{"formula": "tetragonal Mg5Zn (1 1 0) surface", "sg": "P4/mmm, tetragonal", "case": "8.9 Å film", "xc": "r2SCAN-L", "remark": "doubtful: it includes the strain energy of another functional's geometry", "γ_surf [J m⁻²]": 0.75}
{"formula": "MnGa2O4", "sg": "Fd-3m", "xc": "BLYP", "remark": "not the ground state", "net spin moment [μB/atom]": 0.71}